Simulation summary

compound, symmetry, theory, remark, result, observed
orthorhombic Y2Ni2Sn intermetallic, Cmmm, r2SCAN, -, atomic volume 20.2 Å³ per atom, -
TaCo4Pd, F-43m, r2SCAN, -, ε_2^inter(3 eV) 18; ε_2^inter(5 eV) 9.5, -
tetragonal NiCu5Au4 intermetallic, P4/mmm, r2SCAN, -, density of states at the Fermi energy including spin-orbit interaction 0.32 per eV per atom, -
BaInGa2Ge, Imm2, r2SCAN, -, Ba 5d projected DOS at the Fermi level (states/eV per Ba atom) 0.21; In 5s projected DOS at the Fermi level (states/eV per In atom) 0.076; In 5p projected DOS at the Fermi level (states/eV per In atom) 0.16; Ga 4s projected DOS at the Fermi level (states/eV per Ga atom) 0.064; Ga 4p projected DOS at the Fermi level (states/eV per Ga atom) 0.17; Ge 4s projected DOS at the Fermi level (states/eV per Ge atom) 0.036, -
RbPbAsCl6, P312, r²SCAN+rVV10, -, occupied As 4s band center relative to the valence band maximum -8.89 eV; per-atom electron population of the occupied As(4p) states 2.2; per-atom electron population of the occupied Cl(3p) states 5.5; occupied Cl 3p band center relative to the valence band maximum -1.87 eV, -
hexagonal Ga2S3, P61, r²SCAN with spin–orbit coupling, -, hole-band spin splitting 0.00 meV; spin splitting of the conduction band 0.00 meV, -
hexagonal La5In3Br (lanthanum indium bromide), P63/mcm, r2SCAN, -, electronic DOS at the Fermi energy 0.74 per eV per atom, -
trigonal Pd2SnTe3 (palladium tin telluride), P-3m1, r²SCAN+rVV10, -, intensity reflection coefficient at 450 nm 64 %; intensity reflection coefficient at 550 nm 69 %; intensity reflection coefficient at 633 nm 70 %; intensity reflection coefficient at 650 nm 70 %, -
orthorhombic Sc2Pt3Cu3 intermetallic, Pmmm, r2SCAN, -, Cu–Cu nearest-neighbor distance 2.72 Å; first-neighbor distance r(Sc–Pt) 2.72 Å; first-neighbor distance r(Pt–Cu) 2.73 Å, -
monoclinic ordered Ag2Te0.5Se0.5, C2/c, r2SCAN, -, ρ × λ (worst axis) 508 ×10⁻¹⁶ Ω m², -
monoclinic C12H16CaK2N12O16, C2/m, r²SCAN+rVV10, -, mean Bader charge on potassium atoms 0.91 e; mean Bader charge on calcium atoms 1.65 e; mean Bader charge on carbon atoms 1.97 e; mean Bader charge on oxygen atoms -1.27 e; mean Bader charge on nitrogen atoms -1.35 e; mean Bader charge on hydrogen atoms 0.58 e, -
orthorhombic CaPtAg intermetallic, Imma, r2SCAN, "metallic, and in good metals electrons carry most of the heat", K/μ 2.50; longitudinal wave speed c_L 4.04 km s⁻¹; shear-wave speed c_s 2.07 km s⁻¹; mean sound velocity v_m 2.31 km s⁻¹; Debye temp. 254 K; minimum lattice thermal conductivity κ_min 0.62 W m-1 K-1, -
trigonal C8HF7N2, P32, r²SCAN+rVV10, -, hole effective mass along the c axis 6.1 m_0, -
PuC10O2N2H10Cl4, P-1, r²SCAN+rVV10, -, N_v at 300 K 4e+20 per cm³; energy separation to the next valence band of the same spin 0.23 eV; ΔE to VB top of opposite spin 0.40 eV, -
monoclinic ScRhP (scandium rhodium phosphide), P21/m, r2SCAN, -, average QTAIM atomic volume of Sc 10.2 Å3; average QTAIM atomic volume of Rh 17.5 Å3; average QTAIM atomic volume of P 17.6 Å3, -
monoclinic Na3NdPm2S6 (sodium neodymium promethium sulfide), C2/m, r2SCAN, -, mean Bader charge on sodium atoms 0.87 e; mean Bader charge on neodymium atoms 1.96 e; mean Bader charge on promethium atoms 1.95 e; mean Bader charge on sulfur atoms -1.41 e, -
Ho4NiB14, P4/mnc, r2SCAN, -, V_zz at the Ni nucleus 5.05 ×10²¹ V/m²; EFG asymmetry parameter η at the Ni site 0.00; size of the Ni NMR quadrupolar coupling C_Q 19.8 MHz; highest pure quadrupole resonance frequency of nickel 9.90 MHz, -
orthorhombic CrGeON, Pmc21, r2SCAN, -, V_zz at the Cr nucleus 4.70 ×10²¹ V/m²; EFG asymmetry parameter η at the Cr site 0.03; size of the Cr NMR quadrupolar coupling C_Q 17.0 MHz; highest pure quadrupole resonance frequency of chromium 8.52 MHz; V_zz at the Ge nucleus -14.2 ×10²¹ V/m²; EFG asymmetry parameter η at the Ge site 0.04, -
cuspidine (Ca4Si2O7F2), -, r²SCAN with spin–orbit coupling, -, hole-band spin splitting 0.00 meV; k-linear spin-splitting coefficient of the valence band 0.00 eV Å; spin splitting of the conduction band 0.00 meV; coefficient α of the linear-in-k spin splitting in the conduction band 0.00 eV Å, -
Y2MnIr2, Immm, r2SCAN, -, net magnetic moment μ 0.00 μB per atom, -
tetragonal BaAu3Sn intermetallic, I4mm, r2SCAN, -, real part of the dielectric function at 633 nm -8.2; ε_2 at 633 nm 15, -
hexagonal Hf3Ru3GeAs2, P-62m, r2SCAN, -, per-atom electron population of the occupied Ge(4p) states 2.9; centroid of the occupied Ge 4p PDOS (E_F = 0) -4.39 eV; per-atom electron population of the occupied As(4s) states 1.4; centroid of the occupied As 4s PDOS (E_F = 0) -12.99 eV; per-atom electron population of the occupied As(4p) states 3.6; centroid of the occupied As 4p PDOS (E_F = 0) -5.20 eV, -
hexagonal La5Bi3Br (lanthanum bismuth bromide), P63/mcm, r²SCAN+rVV10, -, "normalized volume derivative of the magnetic moment, (V/M)(dM/dV) 1.82; bulk modulus 58.8 GPa", -
orthorhombic erbium orthoferrite (ErFeO3), Pnma, r²SCAN+U, -, shear modulus G 93.0 GPa; elastic modulus 242 GPa; negative ratio of transverse to axial strain 0.30; ρ 8.14 g/cm³; bulk modulus 198 GPa; Ranganathan–Ostoja-Starzewski anisotropy index 0.14, "density 8.069 g/cm³ (single crystal, X-ray density, X-ray diffraction)"
orthorhombic Hg3Tl2S2 (mercury thallium sulfide), Cmmm, HSE06, -, theoretical smallest direct gap 1.09 eV; theoretical E_g^SOC 0.55 eV; theoretical direct band gap with SOC 1.02 eV, -
cubic Fr2TlGdF6 (francium thallium gadolinium fluoride), Fm-3m, r2SCAN, -, first-neighbor distance r(Gd–F) 2.21 Å; first-neighbor distance r(Tl–F) 2.68 Å; first-neighbor distance r(Fr–F) 3.46 Å, -
Li2AcRhH8, P-3m1, r2SCAN, -, shear modulus G 37.1 GPa; elastic modulus 89.9 GPa; negative ratio of transverse to axial strain 0.21; ρ 4.91 g/cm³; bulk modulus 51.3 GPa; Ranganathan–Ostoja-Starzewski anisotropy index 0.45, -
orthorhombic MnSc3N4 (manganese scandium nitride), Cmmm, r2SCAN, -, mean Bader charge on manganese atoms 1.50 e; mean Bader charge on scandium atoms 1.88 e; mean Bader charge on nitrogen atoms -1.78 e, -
Ti4InAl, C2/m, r2SCAN, "With all its spins parallel, the crystal lies 15 meV per spin above this order in r2SCAN, which is far less than in the model. So its spins don't follow the model, and none of these values can be relied on", Curie-Weiss temperature θ_CW -445 K, -
orthorhombic La2Ni9Si (lanthanum nickel silicide), Cmmm, r2SCAN, -, formation energy per atom -0.37 eV per atom, -
ScNiRhSi3, I4/mmm, r2SCAN, -, ρ × λ (worst axis) 29.3 ×10⁻¹⁶ Ω m², -
Ba2(O2)F6, P-1, r2SCAN, -, hull distance 71 meV atom⁻¹; cohesive energy 3.97 eV per atom; ρ 4.05 g/cm³, -